[r2SCAN] tetragonal Sc3Cu2Al in P4/mmm, tetragonal, neutral copper vacancy (V_Cu), Cu-rich: formation enthalpy = 1.12 eV
[r2SCAN] tetragonal Zr4TaN4 in I4/m, tetragonal, neutral nitrogen vacancy (V_N), N-rich: formation enthalpy = 3.80 eV